Q: What does HSE06 give for BeK$_{2}$Rb$_{2}$P$_{2}$ in R3m (remark: doubtful: it includes the strain energy of another functional's geometry)?
A: The energy of mixing from Rb4BeP2 and K4BeP2 in the R-3m structure is 6.058 meV/atom.